amorphous MoO3 with 4.1 OH per nm² (a model of molybdenum's native oxide), MoCl5 adsorbed on a full inhibitor layer of (dimethylamino)trimethylsilane (bound by SiMe3(NMe2) + H* → SiC3H9* + C2H7N; 2.7 per nm²), less one molecule per cell,, 1.46 nm² cell by r2SCAN+rVV10 (remark: one patch of a glass that a learned potential made) → shortest distance from the molecule's Mo to the surface's O 2.17 Å, Mo height of the precursor above the pristine layer's top heavy atom -1.4 Å, Bader net charge of the adsorbate -0.06 e
(OH + H)/Si(100)-(2×1) (1 OH and 1 H per dimer, all OH on the same side of the row), MoOCl4 adsorbed, 1.18 nm² cell by r2SCAN+rVV10 (remark: an electron probably moves on adsorption) → shortest distance from the molecule's Mo to the surface's O 2.39 Å, shortest distance from the molecule's Cl to the surface's H 2.20 Å, maximum Mo-Cl bond strain in the molecule on adsorption 5 %
aminated m-HfO₂(001) with 3.8 bridging NH₂/nm² and 3.8 bridging OH/nm², MoO2Cl2 adsorbed, 1.06 nm² cell by r2SCAN+rVV10 (remark: the slab has a lower form) → shortest distance from the molecule's Mo to the surface's O 1.98 Å, shortest distance from the molecule's Cl to the surface's Hf 2.71 Å, shortest distance from the molecule's Cl to the surface's H 2.44 Å, maximum Mo-Cl bond strain in the molecule on adsorption 17 %, Bader net charge of the adsorbate -0.25 e